Calculated properties

lanthanum rhodate (LaRhO<sub>3</sub>) (Pnma), r2SCAN-optimized structure
functional: PBE0
calculated direct band gap: 2.90 eV
measured: band gap 1.6 eV

MnWO4 (P2/c)
functional: PBE+D3
remark: D3 may have made this false
calculated direct band gap: 1.37 eV

beta-NaFeO2-type LGSe
functional: DFT-HSE06
calculated direct band gap: 3.17 eV
measured: band gap 3.34 eV (single crystal, 298 K)

Ca3Al2Si3O12 (Ia-3d)
functional: DFT-HSE06
calculated direct band gap: 7.06 eV

thallium arsenic selenide (Tl<sub>3</sub>AsSe<sub>3</sub>) (R3m), at the r2SCAN+rVV10 geometry
functional: B3LYP
remark: it relaxed far from the starting structure
calculated direct band gap: 1.54 eV
measured: band gap 1.3 eV

Rb<sub>2</sub>AgVS<sub>4</sub> (Fddd)
functional: DFT-HSE06
calculated direct band gap: 2.55 eV

CaSi<sub>2</sub>B<sub>2</sub>O<sub>8</sub> (Pnma)
functional: PBE0
calculated direct band gap: 8.41 eV

ZrSe3 (P21/m), on the r2SCAN+rVV10 structure
functional: G0W0 from PBE
calculated direct band gap: 1.38 eV